Computed values

With r2SCAN meta-GGA, we obtain for Ta2Co2Au [P4/mbm, no. 127] a quadrupole coupling size (Co) of 62.0 MHz and a highest NQR line (Co) of 13.1 MHz.